DFT results

1. a-Si3N4 with 4.3 NH2/nm² and 4.3 NH/nm², reaction N-H* + MoO2(acac)2 → N-MoO2(acac)* + Hacac (MoO2(acac)2 = bis(acetylacetonato)dioxomolybdenum), in-plane cell area 2.33 nm²: ωB97M-V//r2SCAN+rVV10 (remark: r2SCAN+rVV10 missed its lab check on barriers; a lower path may exist; its edge-sharing tetrahedra may be unusually reactive; one patch of a glass that a learned potential made; the slab has a lower form) ΔETS (vs. separated reactants) -0.49 eV
2. 2H-MoS2 (P63/mmc) with Ta on 12.5% of the Mo sites (2.3×10²¹ cm⁻³), bulk layered crystal, periodic array of neutral dopants, at the undoped r2SCAN+rVV10 lattice, no spin-orbit coupling: LAK on r2SCAN+rVV10 geometries (remark: not checked against measurements) change in VBM energy due to doping, with the host atom cores as reference 0.244 eV, Bloch character retained by the valence band edge 90 %, proportion of the VBM wavefunction residing on Ta 8.3 %, shift of the conduction band minimum on doping, referenced to the host atomic cores 0.101 eV, spectral weight retained by the conduction band edge 89 %, CBM weight on Ta 1.2 %
3. one Ir atom on free-standing pristine monolayer InSe, at its deepest site: r2SCAN+rVV10 d⊥ from the sheet mid-plane 0.00 Å, QTAIM charge of Ir -0.84 e, Hirshfeld spin moment of Ir 0.34 μB, total spin moment of the cell 1 μB, d_min(Ir–Se) 2.71 Å, d_min(Ir–In) 2.75 Å
4. bare monoclinic WO3(001) substrate, ordered monolayer of the thiol C2H6S (R-SH → RS* + H*, R = ethyl, H* on a surface anion), coverage 1.84 molecules nm⁻², 1 per surface cell: optB88-vdW on rev-vdW-DF2 geometries (remark: this kind of calculation missed its lab check; such changes were mostly too negative; protons moved, so the layer isn't quite the equation's product) surface-dipole contribution to the work function change on coating (vacuum-level step, no band bending) -1.32 eV